Simulation summary

Task: estimate the rev-vdW-DF2 result for Hf(OEt)4 adsorbed on bare Ru(0001) (intact molecule, surface coverage 0.63 nm^-2).
Answer: minimum Hf-Ru distance between adsorbate Hf and surface Ru 2.62 Å